Calculated properties

## Rb2Zn2OSeS (Cm)
MACE-MPA-0 (machine-learned potential) results
speed of sound (shear waves, polycrystal): 1.708 km s⁻¹
elastic Debye temperature θ_D: 195.8 K

## gallium vanadate (GaVO4) (F-43m)
DFT-PBEsol results
computed energy band gap: 3.6 eV

## Ta2PtPd (Cmmm)
PET-MAD-S 1.6 (machine-learned potential) results
formation energy per atom: -0.5 eV atom⁻¹

## B11 TiAu (P4/nmm), shear strain of +2.25% between the [110] and [001] directions
DFT-r2SCAN results
density of states within about 0.2 eV of the Fermi energy: 0.498 states/eV per atom
⟨v_F⟩: 4.386 10⁵ m/s
total energy per atom referenced to zero strain: 2.377 meV atom⁻¹
τ: 2.056 GPa